PET-MAD-S 1.6 (machine-learned potential) gives CsKPdH6 [F-43m] a maximum phonon frequency at Γ (simulation cell) of 2011 1/cm and an E_mix (ref. K2PdH6 and Cs2PdH6, both Fm-3m) of 21.93 meV atom⁻¹.
PET-MAD-S 1.6 (machine-learned potential) gives the (100) face of Ta5Mo4 [#139] (9.6 Å slab) a surface energy per unit area of 3.46 J m⁻².
PBEsol gives the Sb(In)^0 defect (site 1 of 5) in In5Al2P4Sb3 [#8] (42-atom supercell, referenced to the pure elements) a ΔEf of 1.32 eV.
PBEsol+DMFT predicts that the (11-20) surface of LaMnSbO6 [P312] (10.2 Å film) has a maximum dynamically screened moment of a d shell in the paramagnetic state of 2.966 μ_B and a maximum instantaneous local moment of a d shell of 3.155 μ_B.
r2SCAN+D4 gives As substituting for Sb in AgSbO3 [C2/m] (1 in 6) a substitution energy E_sub of 0.87 eV.
SevenNet-0 (machine-learned potential) predicts that sodium aurate [#63] has a ΔHf of -0.77 eV/atom.
LDA gives the (001) face of TiGaAl [#141] (18.0 Å slab) an E_vac − EF of 4.38 eV.
r2SCAN gives Se substituting for Te in NpTe [Pm-3m] (1 in 16) a density of states N(E) averaged over approximately EF ± 0.4 eV of 0.869 states/eV per atom, a spin polarization near the Fermi level of 78.42 %, a total magnetic moment per cell of 78.38 μ_B and a max. atomic spin moment ms of 4.418 μ_B.
MS-B86bl gives the Zn(Ga) defect in ordered In0.75Ga0.25Bi [#215] (1 in every 4 substituted) (remark: doubtful: it includes the strain energy of another functional's geometry) a substitution energy E_sub of 0.12 eV.
PBEsol gives a (001) film of TiCo (about 8 Å thick, with Ni for the outermost Co) an E_vac − EF of 4.24 eV.
r2SCAN+SOC gives the (001) surface of ZrTi2Nb6 [C2/m] (14.0 Å film) a surface energy per unit area of 2.16 J m⁻².
PBEsol gives Mg4Ce2PtCu [#38] a calculated electronic band gap of 0.00 eV.
r2SCAN predicts that the (100) face of Sr8Ag [#139] (20.5 Å slab) has a density of states N(E) averaged over approximately EF ± 0.2 eV of 1.231 states/eV per atom.
PET-MAD-S 1.6 (machine-learned potential) gives Zr3Sc3Sn2 [#69] a transverse acoustic velocity vT in polycrystalline form of 2.436 km s⁻¹ and a Debye temperature derived from elastic moduli of 287.7 K.
rVV10 gives a 2D sheet of Mg2NiBr6 [#12] (1-layer) a cleaving energy of 0.26 J m⁻².
rVV10 gives a sheet of BiTe2 [C2/m] (1 layer) an electron affinity of 4.38 eV.
r2SCAN predicts that the (10-11) surface of Co4Cu [R-3m] (8.5 Å film) has an E_vac − EF of 4.47 eV.
rev-vdW-DF2 gives Ta2RuCo3Ni2 [Cmmm] a magnetic moment of 0.25 μ_B/atom.
rev-vdW-DF2 predicts that VSn2TaTe7Se [#6] has an average volume per atom of 28.5 Å³ per atom.
SevenNet-0 (machine-learned potential) gives Co2CdSi [#65] an incompressibility of 186 GPa.
optB88-vdW predicts that the (101) surface of Ba5AgZn4 [P4/mmm] (11.8 Å film) (remark: doubtful: it includes the strain energy of another functional's geometry) has a surface energy per unit area of 0.97 J m⁻².
r2SCAN gives ZrPdGe [#11] a cell parameter a of 6.722 Å, a b of 3.975 Å, a length of lattice vector c of 11.54 Å, a crystallographic density Dx of 8.731 g/cm3, an average nearest-neighbor distance of 2.623 Å and an interaxial angle β in the conventional cell of 90.16 °.
BEEF-vdW gives the (100) face of LaYBC2 [#107] (5.6 Å slab) (remark: doubtful: it includes the strain energy of another functional's geometry) a surface energy per unit area of 1.57 J m⁻².
PBEsol gives the Al(Sc)^0 defect (site 4 of 4) in Y3Sc4AlN8 [#3] (32-atom supercell, referenced to the pure elements) a ΔEf of 2.09 eV.
r2SCAN+SOC predicts that SrInB2O6 [#148] has a density of states N(E) averaged over approximately EF ± 0.4 eV of 0.451 states/eV per atom.
r2SCAN gives the (110) face of MgW4Ir5 [#123] (7.9 Å slab) an E_vac − EF of 4.86 eV.
PBEsol gives the (001) face of Pt2Pd8Sn [#12] (17.8 Å slab) a surface energy per unit area of 2.23 J m⁻².
r2SCAN+D3(BJ) gives a 2D sheet of VSnSe4 [#12] (1-layer) an average nearest-neighbor distance of 2.560 Å, a thickness d from the bottommost to the topmost atom of 3.251 Å, a cell parameter a of 3.595 Å and a b of 12.68 Å.
LDA gives LaPt2Zn2 [#139] a density of states N(E) averaged over approximately EF ± 0.4 eV of 0.458 states/eV per atom.
r2SCAN predicts that the (001) surface of TiPtAu [P4/nmm] (8.5 Å film) has an average nearest-neighbor distance of 2.714 Å, a distance between the top and bottom atomic planes of the slab of 7.116 Å and a min. internuclear distance of 2.676 Å.
SevenNet-l3i5 (machine-learned potential) gives MgCdGa7 [#44] (remark: doubtful: it relaxed to a cell whose proportions differ from the given one's by over 8%) a maximum phonon frequency at Γ (simulation cell) of 199.6 1/cm and an E_mix (ref. MgCd8 and MgGa8, both I4/mmm) of 6.169 meV atom⁻¹.
mBEEF predicts that the La(Sn)^0 defect in La5AgSn2 [#139] (calculated in a cell of 32 atoms) has a density of states N(E) averaged over approximately EF ± 0.4 eV of 1.091 states/eV per atom.